With harmonic transition-state theory on RPBE//rev-vdW-DF2, we obtain for H elimination from the amidinate complex Ir(Me-amd)(CO)$_2$* to Ir(CH$_3$NC(CH$_3$)NCH$_2$)(CO)$_2$* + H* on the B-covered (23.6 per nm²) (111) face of iridium (1.61 nm² cell, Me-amd: N,N'-dimethylacetamidinate) (remark: the surface itself rearranges; the layer rearranges into a higher form than its reference, and a lower one may exist; the search may have missed a lower arrangement of the layer; the barrier may be too low, as DFT didn't follow the whole path) a 200 °C forward rate constant, log10(k/s⁻¹) of 0.8, a 300 °C forward rate constant, log10(k/s⁻¹) of 2.7, a 400 °C forward rate constant, log10(k/s⁻¹) of 4.1, a lg(k$_{rev}$/s⁻¹) at 300 °C, site-normalised, unit coverages of -12.9 and a log10 of the reactive uptake coefficient per gas-surface collision at T = 300 °C of -8.3. With harmonic transition-state theory on rev-vdW-DF2, we obtain for the reaction Mo((CH3)3CN)2(N(CH3)2)2* → Mo((CH3)3CN)2(N(CH3)2)* + N(CH3)2* on Mo(321) precovered with 3.0 N(CH3)2 per nm² (1.67 nm² cell) (remark: this method missed its lab check on clean surfaces' barriers; the program warned about an electronic state; an adsorbed state may be short-lived; may be too fast, as any rise to the separated fragments isn't counted) a 200 °C forward rate constant, log10(k/s⁻¹) of -3.9, a 300 °C forward rate constant, log10(k/s⁻¹) of -2.2 and a 400 °C forward rate constant, log10(k/s⁻¹) of -1.0. Calculations on the reaction Rh(acac)3* → Rh(acac)2* + acac* on Rh(211) precovered with 5.6 NH per nm² (1.78 nm² cell, acac: acetylacetonate) with harmonic transition-state theory on rev-vdW-DF2 (remark: this method missed its lab check on clean surfaces' barriers; DFT didn't follow the whole path; may be too fast, as any rise to the separated fragments isn't counted) yield a 200 °C forward rate constant, log10(k/s⁻¹) of -2.6, a 300 °C forward rate constant, log10(k/s⁻¹) of -0.1 and a 400 °C forward rate constant, log10(k/s⁻¹) of 1.6. Calculations on N$_2$O* → NO* + N* on Ru(0001) with 1.3 2,3-dimethylbutadiene molecules per nm² preadsorbed (1.59 nm² cell, dmbd: 2,3-dimethylbutadiene) with harmonic transition-state theory on RPBE//rev-vdW-DF2 yield a 200 °C forward rate constant, log10(k/s⁻¹) of 12.8, a 300 °C forward rate constant, log10(k/s⁻¹) of 12.8, a 400 °C forward rate constant, log10(k/s⁻¹) of 12.9, a lg(k$_{rev}$/s⁻¹) at 300 °C, site-normalised, unit coverages of -6.9 and a log10(reaction probability per collision from the gas) at 300 °C, site blocking by the layer ignored of -1.9.